Computed values

PBE run on orthorhombic NbMo (100) surface in Cmmm, orthorhombic, 9.7 Å thick film finished: specific surface energy = 3.07 J/m²
PET-OMAD-S (machine-learned potential) run on orthorhombic VWC (100) surface in Pmn2₁, orthorhombic, 5.9 Å thick film finished: specific surface energy = 3.63 J/m²
PBE run on trigonal CdZnSSe (112̄0) surface in P3m1, trigonal, 4.1 Å thick film finished: specific surface energy = 0.23 J/m²
PBEsol run on orthorhombic CoNiB₂ (100) surface in Pmn2₁, orthorhombic, 5.9 Å thick film finished: specific surface energy = 3.17 J/m²
vdW-DF-cx run on orthorhombic PtSi (100) surface, 11.2 Å thick film (remark: doubtful: it includes the strain energy of another functional's geometry) finished: specific surface energy = 1.99 J/m²
r2SCAN run on monoclinic LiAgF₄ (001) surface in P2₁/c, monoclinic, 12.1 Å thick film finished: specific surface energy = 0.23 J/m²
MACE-MPA-0 (machine-learned potential) run on rhombohedral CdSiN₂ (112̄0) surface in R3m, rhombohedral, 7.9 Å thick film finished: specific surface energy = 0.40 J/m²
MACE-MPA-0 (machine-learned potential) run on orthorhombic Ge₂N₂O (010) surface in Cmc2₁, orthorhombic, 8.7 Å thick film finished: specific surface energy = 1.44 J/m²
PBE run on HgSnCO in R3m, (11-20) surface, 10.9 Å film finished: specific surface energy = 0.93 J/m²
SevenNet-0 (machine-learned potential) run on D022 VNi₃ (100) surface, 7.0 Å thick film finished: specific surface energy = 2.32 J/m²
PBEsol run on hexagonal Ti₄CdAlC₂ (112̄0) surface in P6̄m2, hexagonal, 7.6 Å thick film finished: specific surface energy = 2.47 J/m²
PBE+D3 run on tetragonal MgHg₂Te₃ (100) surface in I4̄m2, tetragonal, 4.6 Å thick film (remark: doubtful: it includes the strain energy of another functional's geometry) finished: specific surface energy = 0.33 J/m²
PET-OMat-S (machine-learned potential) run on orthorhombic W₂MoSi₆ (001) surface in C222, orthorhombic, 13.2 Å thick film finished: specific surface energy = 1.65 J/m²
PBEsol run on monoclinic YNbO₄ (100) surface in P2₁, monoclinic, 5.1 Å thick film finished: specific surface energy = 1.00 J/m²
PBEsol run on trigonal Cd₂ZnSTe₂ (112̄0) surface in P3m1, trigonal, 8.6 Å thick film finished: specific surface energy = 0.28 J/m²
MACE-MPA-0 (machine-learned potential) run on trigonal CdZn₂O₃ (112̄0) surface in P3m1, trigonal, 10.1 Å thick film finished: specific surface energy = 0.67 J/m²